monoclinic RuNiY<sub>2</sub>O<sub>6</sub> in P2<sub>1</sub>/c; r2SCAN+U; rate of change of the band gap with pressure -1.5 meV/GPa; calculated band-gap deformation potential dE_g/d ln V 0.28 eV; calculated volume deformation potential of the minimum direct band gap -0.53 eV; fractional change in magnetic moment per fractional change in volume 0.26; bulk modulus under hydrostatic loading 187 GPa
Ga<sub>3</sub>Sc<sub>2</sub>La<sub>3</sub>O<sub>12</sub> garnet; DFT (r2SCAN); rate of change of the band gap with pressure 24.2 meV/GPa; calculated band-gap deformation potential dE_g/d ln V -3.69 eV; calculated volume deformation potential of the minimum direct band gap -3.69 eV; bulk modulus under hydrostatic loading 152 GPa
triclinic C<sub>16</sub>H<sub>12</sub>Mn<sub>3</sub>N<sub>2</sub>O<sub>16</sub> in P-1; r2SCAN+rVV10; rate of change of the band gap with pressure -162 meV/GPa; calculated band-gap deformation potential dE_g/d ln V 5.17 eV; calculated volume deformation potential of the minimum direct band gap 5.13 eV; fractional change in magnetic moment per fractional change in volume 0.01; bulk modulus under hydrostatic loading 31.8 GPa
CeMn3Cr4O12 in Im-3; r2SCAN+U; rate of change of the band gap with pressure 8.9 meV/GPa; calculated band-gap deformation potential dE_g/d ln V -1.96 eV; fractional change in magnetic moment per fractional change in volume 0.20; bulk modulus under hydrostatic loading 219 GPa
monoclinic RuBa<sub>3</sub>O<sub>6</sub> in P2<sub>1</sub>/c; DFT (r2SCAN); rate of change of the band gap with pressure -5.9 meV/GPa; calculated band-gap deformation potential dE_g/d ln V 0.57 eV; calculated volume deformation potential of the minimum direct band gap 0.50 eV; fractional change in magnetic moment per fractional change in volume 0.17; bulk modulus under hydrostatic loading 95.5 GPa
RhNbO4 in P2/c; DFT (r2SCAN); rate of change of the band gap with pressure 6.1 meV/GPa; calculated band-gap deformation potential dE_g/d ln V -1.34 eV; calculated volume deformation potential of the minimum direct band gap -1.67 eV; bulk modulus under hydrostatic loading 219 GPa
Bi3TaO7 in P-1; DFT (r2SCAN); rate of change of the band gap with pressure -1.3 meV/GPa; calculated band-gap deformation potential dE_g/d ln V 0.10 eV; bulk modulus under hydrostatic loading 78.1 GPa
orthorhombic TaSr<sub>2</sub>O<sub>3</sub>N in Cmcm; DFT (r2SCAN); rate of change of the band gap with pressure -2.6 meV/GPa; calculated band-gap deformation potential dE_g/d ln V 0.37 eV; calculated volume deformation potential of the minimum direct band gap 0.41 eV; bulk modulus under hydrostatic loading 139 GPa